Calculated properties

According to PBEsol, a (001)-oriented Ge surface (Cmcm) (slab thickness 6.6 Å, H-passivated) has a slab thickness between the outermost non-H nuclei of 4.084 Å and a minimum interatomic distance excluding H atoms of 2.443 Å. According to PBEsol, a (110)-oriented zinc-blende SiGe surface (slab thickness 7.9 Å, H-passivated) has a slab thickness between the outermost non-H nuclei of 5.818 Å and a minimum interatomic distance excluding H atoms of 2.382 Å.